DFT results

With r²SCAN, we obtain for a Ga atom (with a share of the trapped electrons; neighbours O at 1.83, 1.88 and 1.88 Å; nearest metal In at 2.74 Å; 6.31 Å from the defect) at interstitial H (charge -1; as a hydroxyl; nearest metals In at 2.7 Å, In at 2.8 Å, In at 2.8 Å, Ga at 2.8 Å and Ga at 2.9 Å) in amorphous InGaZnO<sub>4</sub> with a low mass density of 4.75 g cm⁻³ (remark: a learned potential made the glass; it may ionize in a larger cell; metals trap two of the electrons, and in HSE06 such forms are almost never as stable as charge +1; includes a lasting rearrangement of the glass) a change in atomic-sphere s occupancy Δn<sub>s</sub> (same atom, with the defect minus without) of 0.07.
With harmonic transition-state theory on RPBE//rev-vdW-DF2, we obtain for the reaction Rh(EtCp)(cod)* + O* → Rh(cyclo[CH2CH2CHCHCH2CHCHCH])(EtCp)* + OH* on Rh(111) (cod: 1,5-cyclooctadiene) a log₁₀(k<sub>1</sub>/s⁻¹), forward step, per site with θ = 1 for each adsorbed reactant, T = 200 °C of -4.5, a log₁₀(k<sub>1</sub>/s⁻¹), forward step, per site with θ = 1 for each adsorbed reactant, T = 300 °C of -1.5, a log₁₀(k<sub>1</sub>/s⁻¹), forward step, per site with θ = 1 for each adsorbed reactant, T = 400 °C of 0.6 and a common logarithm of the rate constant of the back reaction in s⁻¹ per site, at 300 °C and unit coverages of -1.2.